With r2SCAN, we obtain for HfNbAl6 (space group C2/m) (remark: doubtful: it includes the strain energy of another functional's geometry) a formation energy per atom of -0.45 eV atom⁻¹.
Calculations on a sheet of WMoTe4 (space group Pmn21) (1 layer) with PBE (remark: doubtful: it includes the strain energy of another functional's geometry) yield a formation energy per atom of -0.18 eV atom⁻¹.
Experiment gives Fe2O3 (R-3c) a formation enthalpy of -824.2 kJ/mol. With LDA, we obtain for Fe2O3 (ferric oxide) (space group R-3c, #167) (remark: doubtful: it includes the strain energy of another functional's geometry) a formation energy per atom of -1.65 eV atom⁻¹.
Calculations on Pb3CSe (space group P3m1, #156) with rVV10 (remark: doubtful: it includes the strain energy of another functional's geometry) yield a formation energy per atom of 0.48 eV atom⁻¹.